Calculated properties

We ran PBEsol on AgCuTlInTe<sub>4</sub> (I-4) and found that its bulk modulus is 45 GPa.
We ran PET-MAD-S 1.6 (machine-learned potential) on Sc<sub>2</sub>YAl<sub>3</sub>N<sub>6</sub> (P3m1) and found that its bulk modulus is 207 GPa.
When K<sub>2</sub>NaOI (P4/mmm) is calculated with PBEsol, the bulk modulus is 24 GPa.
When MoRh<sub>2</sub>Zn (P4/mmm) is calculated with HSE06, the bulk modulus is 235 GPa.